Calculated properties

anti-K2NiF4-type K4OBr2, +1% [110] uniaxial strain by r2SCAN => E(ε) − E(0) 0.180 meV atom⁻¹, uniaxial tensile stress (negative in compression) 0.226 GPa
MnGa2Al6 (P-62m), +2% uniaxial strain along [0001] by PBEsol => E(ε) − E(0) 2.114 meV atom⁻¹, uniaxial tensile stress (negative in compression) 2.109 GPa
In5GaAl2N2P6 (Cm), +2% uniaxial strain along [001] by PBEsol => E(ε) − E(0) 2.675 meV atom⁻¹, uniaxial tensile stress (negative in compression) 2.115 GPa
ZnCdHg4S2Se4 (No. 8), biaxially strained by +4.5% in the (100) plane by PBEsol => E(ε) − E(0) 24.52 meV atom⁻¹, average in-plane stress (σ_xx + σ_yy)/2 (tensile > 0) 3.345 GPa
RhPt5 (No. 123), biaxially strained by +4.5% in the (001) plane by PET-OMat-S (machine-learned potential) => E(ε) − E(0) 29.24 meV atom⁻¹, average in-plane stress (σ_xx + σ_yy)/2 (tensile > 0) 5.955 GPa
Ag3Au3In2 (No. 5), ε_biax = +3% in the (001) plane, all other strains zero by MACE-MPA-0 (machine-learned potential) => E(ε) − E(0) 17.63 meV atom⁻¹, average in-plane stress (σ_xx + σ_yy)/2 (tensile > 0) 4.517 GPa
C3H5N9 (No. 2), biaxially strained by -1% in the (001) plane by r2SCAN+D3(BJ) => E(ε) − E(0) 0.280 meV atom⁻¹, average in-plane stress (σ_xx + σ_yy)/2 (tensile > 0) -0.450 GPa
Co2Pt2Cu3 (No. 12), biaxially strained by -0.75% in the (001) plane by EAM (force field) => E(ε) − E(0) 1.091 meV atom⁻¹, average in-plane stress (σ_xx + σ_yy)/2 (tensile > 0) -1.930 GPa